When orthorhombic ordered Mg₀.₅Zn₀.₅S(010) [Pmc2₁] (20.3 Å thick) is calculated with sX-LDA, the computed band gap is 3.35 eV.
When monoclinic Sc₂Rh₄ZnGe [C2/m] is calculated with DFT (PBEsol), the computed band gap is 0.00 eV.
We ran HSEsol on V2Ni3 [Cmcm] and found that its computed band gap is 0.00 eV.
We ran hybrid DFT (HSE06) on tetragonal CoPtCu(110) [P4mm] (7.6 Å thick) and found that its computed band gap is 0.00 eV.
When a film, in (101̄0) orientation, of Zr₆CuAs₂ (around 13 Å in thickness, indices relative to the ordered structure's axes) is calculated with hybrid DFT (HSE06), the computed band gap is 0.00 eV.
When cubic CoV(110) [Pm3̄m] (10.1 Å thick) is calculated with optB88-vdW, the computed band gap is 0.00 eV.
When rhombohedral Au₃TaSe₃S [R3m] is calculated with hybrid DFT (HSE06), the computed band gap is 1.25 eV.
We ran hybrid DFT (HSE06) on tetragonal Ti₂WNi(110) [P4/mmm] (10.9 Å thick) and found that its computed band gap is 0.00 eV.